Relaxed structures from a DFT study of Ga on Si's site near the interface of SiO2 on the polar faces of Al0.25Ga0.75N

They can include metastable forms and reference structures, such as a clean host or a free molecule. Learned potentials proposed many of the starting structures, and made any amorphous part.

A periodic cell (Al20Ga60H6N75O73Si32, charge -1), relaxed in HSE06:
266
Lattice="11.4786 0 0 -0.4415 11.4701 0 0.8757 -0.6175 24.9292" pbc="T T T"
N 8.498 7.149 0.488
N 2.336 8.749 0.634
N 4.611 11.027 0.623
N 9.396 4.122 0.713
N 0.168 6.401 0.736
N 5.427 7.893 0.728
N 6.242 4.865 0.773
N 3.304 5.676 0.764
N 10.751 9.531 0.84
N 1.901 0.438 0.921
N 7.221 1.872 0.891
N 1.032 3.371 0.886
N 7.78 10.29 0.866
N 10.376 1.104 0.959
N 4.142 2.664 0.982
Ga 10.314 7.683 1.222
Al 1.077 10.044 1.176
Ga 3.749 0.819 1.348
Ga 8.032 5.385 1.257
Ga 1.919 6.996 1.325
Ga 7.224 8.477 1.314
Ga 4.083 9.256 1.273
Ga 6.784 0.049 1.357
Ga 9.011 2.357 1.42
Ga 2.789 3.938 1.448
Ga 11.152 4.672 1.356
Al 5.021 6.141 1.406
Al 9.494 10.819 1.434
Al 0.595 1.634 1.484
Ga 5.913 3.143 1.518
N 10.277 7.695 3.219
N 1.099 9.968 3.191
N 6.777 0.063 3.316
N 3.735 0.831 3.322
N 0.623 1.625 3.349
N 11.166 4.663 3.308
N 8.037 5.427 3.253
N 5.009 6.191 3.307
N 1.97 6.97 3.315
N 7.164 8.456 3.269
N 4.124 9.203 3.276
N 9.444 10.767 3.315
N 8.972 2.379 3.367
N 5.912 3.182 3.433
N 2.811 3.969 3.387
Ga 10.799 9.48 3.842
Ga 1.946 0.292 3.864
Ga 10.323 1.095 3.926
Ga 9.39 4.185 3.928
Al 6.324 4.952 3.928
Al 3.263 5.721 3.93
Ga 0.161 6.456 3.883
Ga 8.522 7.2 3.892
Al 5.43 7.963 3.882
Al 2.376 8.741 3.869
Ga 7.664 10.247 3.91
Ga 4.58 10.994 3.934
Ga 7.21 1.845 3.972
Ga 4.124 2.629 3.958
Ga 1.029 3.414 3.955
N 1.938 0.32 5.826
N 6.329 4.951 5.826
N 3.238 5.732 5.834
N 5.421 8.001 5.794
N 2.402 8.719 5.817
N 10.774 9.491 5.806
N 10.317 1.09 5.867
N 7.192 1.817 5.912
N 4.116 2.629 5.902
N 0.995 3.425 5.89
N 9.44 4.193 5.879
N 0.181 6.429 5.865
N 8.525 7.225 5.852
N 7.624 10.287 5.876
N 4.601 10.989 5.903
Ga 8.983 2.376 6.45
Al 1.927 6.963 6.413
Ga 10.304 7.726 6.45
Al 4.142 9.231 6.44
Ga 1.054 10.011 6.438
Ga 9.434 10.757 6.436
Al 6.768 0.065 6.48
Ga 3.696 0.818 6.471
Ga 0.616 1.6 6.46
Ga 5.899 3.166 6.485
Ga 2.78 3.937 6.456
Al 11.181 4.676 6.452
Ga 8.082 5.444 6.513
Ga 5.015 6.225 6.502
Ga 7.178 8.486 6.492
N 11.181 4.647 8.338
N 1.93 6.941 8.325
N 6.763 0.089 8.378
N 3.67 0.865 8.434
N 0.646 1.56 8.409
N 8.978 2.368 8.372
N 5.866 3.212 8.443
N 2.808 3.901 8.392
N 10.275 7.754 8.402
N 4.179 9.21 8.359
N 1.063 10.073 8.41
N 9.44 10.748 8.378
N 8.035 5.426 8.469
N 5.063 6.228 8.498
N 7.135 8.463 8.46
Al 4.116 2.659 8.926
Ga 0.114 6.445 8.922
Ga 2.381 8.744 8.894
Al 1.948 0.347 9.023
Ga 10.308 1.083 8.957
Ga 7.209 1.893 9.008
Ga 1.03 3.372 9.025
Ga 9.414 4.147 9.01
Ga 3.279 5.665 9.018
Ga 7.661 10.264 8.987
Ga 4.562 11.019 9.002
Al 6.321 4.936 9.131
Ga 8.514 7.222 9.094
Al 5.423 7.99 9.14
Ga 10.777 9.518 9.061
N 4.082 2.709 10.765
N 0.152 6.472 10.847
N 2.358 8.671 10.831
N 10.297 1.101 10.863
N 9.431 4.091 10.923
N 7.694 10.278 10.905
N 1.977 0.365 10.975
N 7.255 1.902 10.955
N 0.988 3.294 10.973
N 3.203 5.707 11.005
N 8.534 7.229 11.035
N 4.528 11.006 10.999
N 6.312 4.922 11.094
Al 1.874 6.937 11.139
N 5.342 8.067 11.133
N 10.825 9.563 11.063
Ga 3.781 0.973 11.427
Ga 6.791 0.102 11.493
Al 0.544 1.524 11.536
Al 9.02 2.354 11.534
Ga 11.196 4.66 11.51
Ga 9.432 10.817 11.519
Ga 5.822 3.071 11.562
Ga 2.746 3.876 11.637
Al 3.937 9.317 11.634
Ga 1.174 10.027 11.551
Ga 8.16 5.395 11.652
Ga 10.332 7.723 11.722
Ga 7.219 8.529 11.666
Ga 4.968 6.207 11.79
O 5.108 2.04 13.024
O 2.664 9.711 13.081
O 11.716 0.942 13.155
O 9.317 2.129 13.226
H 2.797 3.773 13.161
O 11.383 5.152 13.242
H 10.544 7.84 13.24
O 6.941 -0.079 13.259
O 8.7 5.264 13.368
O 7.539 8.913 13.43
O 4.958 6.078 13.621
O 9.086 11.04 13.712
Si 10.302 1.081 13.934
Si 7.505 10.406 14.008
Si 10.086 5.249 14.177
Si 5.228 2.33 14.623
O 3.29 7.735 14.684
Si 2.991 9.309 14.672
O 6.39 3.477 14.772
O 4.356 10.126 14.868
Si 4.136 6.377 14.972
O 3.752 2.746 15.139
O 10.176 4.01 15.204
O 2.99 5.248 15.236
O 10.094 6.559 15.164
O 5.668 1.071 15.512
O 10.641 1.468 15.464
O 6.912 10.475 15.52
O 1.17 3.238 15.674
Si 2.699 3.764 15.818
O 1.85 9.591 15.78
Si 5.38 10.968 15.794
O 7.755 5.61 15.889
Si 11.082 2.958 15.991
Si 7.132 4.1 16.075
O 5.047 6.57 16.336
Si 8.949 6.684 16.28
O 8.628 8.276 16.507
O 10.88 9.695 16.599
O 8.153 3.032 16.729
Si 0.924 9.419 17.122
O 5.943 4.275 17.164
Si 9.45 9.418 17.33
O 4.891 10.656 17.283
O 2.985 3.799 17.384
O 10.638 3.065 17.554
O 8.576 10.759 17.606
Si 5.584 5.766 17.675
O 9.462 6.192 17.732
O 1.005 7.944 17.83
Si 9.085 2.981 18.064
O 1.377 10.556 18.199
O 6.915 6.286 18.489
Si 3.105 4.631 18.744
O 4.38 5.638 18.731
Si 5.354 -0.369 18.833
O 9.87 8.945 18.821
Si 8.456 0.061 18.94
O 8.907 1.601 18.858
O 1.801 5.569 18.912
Si 8.429 5.793 18.916
O 4.477 0.984 19.042
O 6.88 0.01 19.129
O 8.596 4.18 19.051
Si 1.344 7.097 19.206
Si 1.658 -0.36 19.734
O 4.405 9.811 19.653
O 3.338 3.462 19.821
O 2.09 1.187 19.93
O 2.581 7.873 19.862
Si 3.565 1.879 20.058
O 11.545 6.912 20.207
Si 9.936 9.856 20.17
O 8.628 10.785 20.241
O 11.16 10.899 20.163
O 8.895 6.519 20.266
Si 3.276 9.135 20.613
O 2.12 10.27 20.756
Si 10.184 7.133 21.047
O 10.028 8.728 21.3
O 4.34 1.879 21.47
O 3.795 8.684 22.032
O 5.805 -0.243 22.101
O 10.055 6.433 22.53
Si 5.233 1.161 22.594
O 1.387 7.188 23.111
O 5.375 4.234 23.242
O 6.153 8.614 23.232
O 11.473 4.21 23.309
O 10.177 1.869 23.43
O 6.418 1.954 23.372
O 8.779 4.075 23.413
O 2.765 4.625 23.416
O 7.386 6.239 23.424
Ga 2.829 8.186 23.485
Ga 5.979 10.353 23.543
O 1.559 0.875 23.55
O 4.641 6.609 23.59
O 8.739 8.312 23.576
O 10.313 10.339 23.646
O 7.731 10.877 23.616
O 4.125 0.675 23.738
Ga 7.016 3.708 23.747
Ga 1.182 5.52 23.669
Si 8.949 6.726 23.676
Si 10.2 3.417 23.826
O 2.045 9.847 23.831
Ga 11.299 0.565 23.903
Si 4.201 5.051 23.897
Si 6.137 7.209 23.886
Si 8.848 9.835 24.024
Si 2.733 -0.075 24.073
H 11.587 8.994 24.746
H 8.065 1.225 24.796
H 1.94 2.731 24.791
H 5.101 2.07 24.897

A periodic cell (Al20Ga59H6N75O73Si33), relaxed in r2SCAN:
266
Lattice="11.4786 0 0 -0.4415 11.4701 0 0.8757 -0.6175 24.9292" pbc="T T T"
N 8.398 7.109 0.483
N 1.764 0.208 0.724
N 9.317 4.078 0.661
N 6.151 4.787 0.75
N 3.212 5.605 0.748
N 0.091 6.37 0.664
N 5.335 7.842 0.706
N 4.532 10.966 0.658
N 0.957 3.279 0.824
N 10.678 9.473 0.831
N 7.673 10.254 0.819
N 10.278 1.044 0.905
N 7.14 1.813 0.866
N 4.029 2.562 0.946
N 2.258 8.713 0.881
Ga 7.945 5.325 1.249
Ga 10.223 7.622 1.223
Ga 3.599 0.717 1.309
Ga 11.085 4.617 1.305
Ga 1.85 6.955 1.324
Ga 7.121 8.434 1.319
Ga 3.99 9.172 1.335
Ga 6.708 0.01 1.407
Al 0.525 1.521 1.392
Ga 8.934 2.317 1.399
Ga 2.7 3.872 1.439
Al 4.93 6.082 1.393
Al 0.993 9.896 1.357
Al 9.398 10.759 1.411
Ga 5.808 3.064 1.506
N 7.958 5.369 3.237
N 10.205 7.638 3.209
N 6.698 0.019 3.333
N 3.629 0.758 3.281
N 0.56 1.553 3.272
N 8.902 2.329 3.339
N 11.097 4.608 3.259
N 4.935 6.136 3.296
N 1.889 6.886 3.336
N 7.091 8.408 3.266
N 4.077 9.153 3.331
N 0.989 9.931 3.279
N 9.355 10.714 3.29
N 5.828 3.12 3.414
N 2.738 3.902 3.369
Ga 1.857 0.249 3.911
Ga 10.256 1.042 3.906
Ga 4.04 2.559 3.95
Ga 0.952 3.347 3.926
Ga 9.325 4.135 3.913
Al 6.245 4.895 3.925
Al 3.189 5.655 3.936
Ga 0.091 6.392 3.892
Ga 8.449 7.144 3.889
Al 5.365 7.904 3.909
Al 2.305 8.673 3.859
Ga 10.69 9.425 3.88
Ga 7.588 10.196 3.929
Ga 7.143 1.805 3.979
Ga 4.495 10.945 3.954
N 10.253 1.047 5.848
N 6.265 4.899 5.823
N 3.179 5.675 5.838
N 8.458 7.177 5.846
N 5.36 7.947 5.815
N 2.338 8.668 5.817
N 10.694 9.444 5.826
N 1.87 0.28 5.853
N 7.131 1.775 5.912
N 4.051 2.574 5.892
N 0.927 3.375 5.866
N 9.381 4.147 5.864
N 0.113 6.379 5.869
N 7.556 10.244 5.885
N 4.533 10.95 5.918
Al 1.867 6.914 6.417
Ga 0.991 9.951 6.445
Al 6.704 0.026 6.494
Ga 3.633 0.777 6.5
Ga 0.542 1.563 6.472
Ga 8.922 2.336 6.456
Ga 5.833 3.119 6.495
Ga 2.716 3.884 6.462
Al 11.119 4.628 6.456
Ga 8.022 5.395 6.515
Ga 4.953 6.171 6.524
Ga 10.235 7.674 6.464
Ga 7.118 8.439 6.509
Al 4.073 9.183 6.452
Ga 9.366 10.72 6.453
N 11.129 4.609 8.342
N 1.88 6.901 8.329
N 6.71 0.058 8.391
N 0.583 1.529 8.414
N 8.922 2.338 8.38
N 2.758 3.856 8.402
N 10.219 7.717 8.409
N 4.12 9.17 8.378
N 1.008 10.023 8.417
N 9.384 10.722 8.392
N 3.613 0.829 8.463
N 5.808 3.173 8.451
N 7.988 5.391 8.47
N 5.009 6.187 8.52
N 7.082 8.431 8.473
Ga 0.067 6.411 8.934
Ga 2.323 8.696 8.93
Al 1.877 0.302 9.014
Ga 10.248 1.056 8.981
Ga 7.155 1.864 9.037
Al 4.067 2.626 8.96
Ga 0.98 3.341 9.041
Ga 9.366 4.117 9.033
Ga 3.219 5.626 9.044
Ga 7.607 10.232 9.008
Ga 4.517 10.976 9.017
Al 6.279 4.896 9.139
Ga 8.462 7.19 9.107
Ga 10.719 9.482 9.07
Al 5.373 7.955 9.158
N 4.046 2.665 10.812
N 10.253 1.088 10.889
N 11.582 6.453 10.851
N 2.312 8.631 10.884
N 7.647 10.262 10.926
N 1.899 0.324 10.953
N 7.211 1.886 10.984
N 0.956 3.274 10.986
N 9.394 4.071 10.954
N 3.162 5.665 11.042
N 8.489 7.217 11.044
N 4.49 10.974 11.024
N 6.297 4.892 11.086
N 10.773 9.539 11.071
Al 1.824 6.892 11.211
N 5.306 8.046 11.153
Ga 3.689 0.908 11.357
Ga 6.75 0.089 11.522
Al 0.505 1.513 11.546
Ga 11.165 4.642 11.525
Ga 9.393 10.801 11.534
Al 8.976 2.336 11.575
Ga 5.787 3.064 11.627
Ga 1.119 9.998 11.572
Ga 2.708 3.835 11.697
Ga 8.132 5.388 11.68
Ga 10.283 7.701 11.734
Ga 7.183 8.515 11.698
Al 3.897 9.287 11.674
Ga 4.956 6.171 11.771
O 2.634 9.813 13.109
O 11.734 0.991 13.188
O 5.126 2.229 13.166
H 2.736 3.703 13.217
O 11.455 5.192 13.237
H 10.521 7.845 13.241
O 6.976 -0.042 13.29
O 9.306 2.143 13.268
O 8.766 5.404 13.376
O 7.555 8.935 13.454
O 5.08 5.941 13.585
O 9.136 11.06 13.747
Si 10.326 1.125 13.977
Si 7.559 10.437 14.023
Si 10.157 5.326 14.177
O 3.559 7.828 14.389
Si 3.121 9.357 14.641
Si 5.309 2.516 14.743
O 6.539 3.595 14.838
O 4.429 10.268 14.824
Si 4.246 6.428 14.868
O 10.199 4.044 15.153
O 2.994 5.43 15.176
O 10.246 6.602 15.216
O 3.909 3.001 15.431
O 10.696 1.545 15.503
O 7.01 10.559 15.549
O 5.748 1.201 15.571
O 1.248 3.329 15.624
Si 5.918 -0.384 15.747
Si 2.709 3.995 15.885
O 7.892 5.73 15.943
O 2.137 9.397 15.923
Si 11.158 3.058 15.965
Si 7.253 4.224 16.139
O 5.13 6.681 16.238
Si 9.097 6.803 16.319
O 8.852 8.425 16.502
O 11.202 9.681 16.668
O 8.251 3.149 16.824
O 6.023 4.417 17.196
O 5.032 10.716 17.249
Si 1.206 9.353 17.262
Si 9.73 9.512 17.343
O 10.776 3.302 17.534
O 2.7 4.301 17.466
Si 5.654 5.937 17.609
O 8.949 10.921 17.573
O 9.546 6.369 17.815
Si 9.25 3.174 18.109
O 1.228 7.94 18.109
O 1.715 10.519 18.29
O 6.97 6.484 18.408
Si 5.697 -0.17 18.713
O 4.457 5.909 18.678
Si 8.822 0.235 18.895
O 9.241 1.782 18.913
Si 3.199 4.911 18.859
Si 8.435 5.96 18.928
O 10.115 9.043 18.854
O 7.224 0.221 18.958
O 4.769 1.143 18.963
O 8.683 4.353 19.092
O 2.089 5.857 19.558
Si 1.178 7.196 19.582
Si 1.989 -0.256 19.749
O 2.264 1.349 19.678
O 3.642 3.603 19.709
O 4.923 10.026 19.688
Si 3.746 2.011 19.899
O 11.241 6.628 20.15
Si 10.22 9.92 20.222
O 8.977 10.956 20.214
O 8.662 6.716 20.333
O 11.568 10.826 20.33
O 1.575 8.34 20.676
O 2.725 10.791 20.8
Si 10.03 7.142 21.082
Si 4.118 10.016 21.063
O 10.146 8.748 21.328
O 4.382 1.861 21.385
O 3.765 8.637 21.803
O 5.511 -0.489 22.093
Si 2.174 8.405 22.216
Si 5.1 1.109 22.577
O 9.969 6.425 22.558
O 1.555 7.16 22.975
O 5.995 8.551 23.174
O 1.937 9.734 23.195
O 6.391 1.712 23.297
O 10.121 1.855 23.341
O 5.214 3.93 23.325
O 11.368 4.251 23.261
O 1.432 0.734 23.43
O 8.668 3.991 23.35
O 2.671 4.55 23.368
O 7.295 6.176 23.414
O 4.631 6.429 23.498
O 8.602 8.275 23.522
O 7.598 10.812 23.498
O 3.975 0.565 23.639
Ga 1.147 5.507 23.641
O 10.193 10.299 23.583
Ga 6.933 3.591 23.744
Si 8.837 6.693 23.687
Ga 5.894 10.238 23.711
Si 10.121 3.398 23.771
Si 2.583 -0.269 23.883
Ga 11.174 0.525 23.866
Si 4.116 4.941 23.885
Si 6.025 7.139 23.863
Si 8.732 9.796 23.976
H 1.892 2.686 24.729
H 11.562 8.932 24.737
H 7.978 1.149 24.771
H 4.967 2.014 24.864
